{"formula": "Au7Bi", "sg": "Fm-3m", "case": "neutral V_{Au} center (next to 10 Au and 2 Bi), Au-rich environment, 32 atoms per supercell", "xc": "HSE", "remark": "doubtful: it includes the strain energy of another functional's geometry", "energy of formation [eV]": 0.19}
{"formula": "In2Ga3Al3P8", "sg": "Pm", "case": "neutral V_{Al} center (site 1 of 3), relative to the pure elements, supercell of 32 atoms", "xc": "MS1", "remark": "doubtful: it includes the strain energy of another functional's geometry", "energy of formation [eV]": 5.27}
{"formula": "Sb2SeTe2", "sg": "P-1", "case": "neutral Sb_{Te} center (site 1 of 3), relative to the pure elements, supercell of 30 atoms", "xc": "PET-OMat-S+D3(BJ) (machine-learned potential)", "energy of formation [eV]": 0.71}
{"formula": "Pt4SSe4Te3", "sg": "Cm", "case": "neutral V_{Pt} center (next to 5 Se and 1 Te), relative to the pure elements, supercell of 24 atoms", "xc": "MACE-MPA-0 (machine-learned potential)", "remark": "doubtful: it includes the strain energy of another functional's geometry", "energy of formation [eV]": 2.18}
{"formula": "LaLuCu2O2Se2", "sg": "P4mm", "case": "neutral V_{O} center, relative to the pure elements, supercell of 32 atoms", "xc": "r²SCAN", "energy of formation [eV]": 6.63}
{"formula": "Ta3Mo", "sg": "Fm-3m", "case": "neutral V_{Ta} center (next to 4 Mo and 4 Ta), Ta-rich environment, 32 atoms per supercell", "xc": "SevenNet-0 (machine-learned potential)", "energy of formation [eV]": 2.40}
{"formula": "RbNaTeBr6", "sg": "P312", "case": "neutral O interstitial, 27-atom cell, from the pure elements", "xc": "HSE", "remark": "doubtful: it includes the strain energy of another functional's geometry", "energy of formation [eV]": 0.33}
{"formula": "CsMgTlF4", "sg": "I4mm", "case": "neutral Tl_{Cs} center, relative to the pure elements, supercell of 35 atoms", "xc": "vdW-DF2", "energy of formation [eV]": 1.98}
{"formula": "NaTlCdTe2", "sg": "C2/m", "case": "neutral V_{Tl} center, relative to the pure elements, supercell of 30 atoms", "xc": "SOGGA", "energy of formation [eV]": 1.05}
{"formula": "Zr2IrPtSi2", "sg": "Pmn21", "case": "neutral Pt_{Si} center (next to 3 Ir, 1 Pt and 5 Zr), relative to the pure elements, supercell of 24 atoms", "xc": "rev-vdW-DF2", "remark": "doubtful: it includes the strain energy of another functional's geometry", "energy of formation [eV]": 1.59}
{"formula": "ordered Ga0.5Al0.5P", "sg": "Pmm2", "case": "neutral P_{Al} center (site 1 of 2), relative to the pure elements, supercell of 48 atoms", "xc": "MACE-MPA-0 (machine-learned potential)", "energy of formation [eV]": 2.76}
{"formula": "BaSbAs2", "sg": "C2/m", "case": "neutral H_{i} center, relative to the pure elements, supercell of 32 atoms", "xc": "r²SCAN", "energy of formation [eV]": 0.97}
{"formula": "BaIrRhP2", "sg": "I-4m2", "case": "neutral Ir vacancy, 25-atom cell, from the pure elements", "xc": "GGA-PBEsol", "energy of formation [eV]": 1.70}
{"formula": "FeCo5Ni12", "sg": "Cmmm", "case": "neutral Fe_{Co} center (site 2 of 3), relative to the pure elements, supercell of 36 atoms", "xc": "r²SCAN", "energy of formation [eV]": -0.35}
{"formula": "Ba2ZrGeO6", "sg": "Fm-3m", "case": "neutral Cu interstitial, 40-atom cell, from the pure elements", "xc": "r2SCAN+D3(BJ)-ATM", "energy of formation [eV]": 7.19}
{"formula": "LaCoGeN", "sg": "P4/nmm", "case": "neutral Co vacancy, 32-atom cell, from the pure elements", "xc": "GGA-PBEsol", "energy of formation [eV]": 1.55}
{"formula": "YIn3Te4", "sg": "R-3m", "case": "neutral In_{i} center, relative to the pure elements, supercell of 32 atoms", "xc": "HSE", "remark": "doubtful: it includes the strain energy of another functional's geometry", "energy of formation [eV]": 1.04}
{"formula": "double perovskite Sr2CeIrO6", "case": "neutral Sr_{Ir} center, relative to the pure elements, supercell of 40 atoms", "xc": "GGA-PBEsol", "remark": "doubtful", "energy of formation [eV]": -2.40}
{"formula": "ordered Sn0.3Ge0.1Si0.6", "sg": "Cm", "case": "neutral V_{Si} center (site 6 of 6), relative to the pure elements, supercell of 30 atoms", "xc": "HSE", "remark": "doubtful: it includes the strain energy of another functional's geometry", "energy of formation [eV]": 2.21}
{"formula": "CdHg2S3", "sg": "C2", "case": "neutral V_{S} center (3-fold site), relative to the pure elements, supercell of 24 atoms", "xc": "PET-OMat-S (machine-learned potential)", "remark": "doubtful: it includes the strain energy of another functional's geometry", "energy of formation [eV]": 1.08}
{"formula": "BaCuCrAs2", "sg": "I-4m2", "case": "neutral Cr_{Cu} center, relative to the pure elements, supercell of 25 atoms", "xc": "r²SCAN", "energy of formation [eV]": 0.07}
{"formula": "CaYIr2Ga", "sg": "C2", "case": "neutral V_{Ir} center, relative to the pure elements, supercell of 35 atoms", "xc": "GGA-PBEsol", "energy of formation [eV]": 1.63}
{"formula": "Ag2HgSnTe4", "sg": "I-42m", "case": "neutral Te_{Ag} center, relative to the pure elements, supercell of 32 atoms", "xc": "optB88-vdW", "remark": "doubtful: it includes the strain energy of another functional's geometry", "energy of formation [eV]": 0.85}
{"formula": "Ta6W5Ru", "sg": "Immm", "case": "neutral Ru_{W} center (site 3 of 3), relative to the pure elements, supercell of 24 atoms", "xc": "r²SCAN", "energy of formation [eV]": -0.98}